Calculated properties

| Compound | Space group | Case | Functional | Remark | Result |
|---|---|---|---|---|---|
| Cd3Hg2Te5 | Cm | Bi substituting for Cd (site 3 of 3), 1 in 9 | PBE+D3(BJ) | doubtful | net magnetic moment of the simulation cell (spin only) 0.004 μ_B; largest single-site spin moment (m$_{max}$) 0.001 μ_B |
| LuN (lutetium nitride) | - | (001)-oriented film, about 10 Å thick, with Sc for the outermost Lu | PBEsol | - | IP 3.56 eV |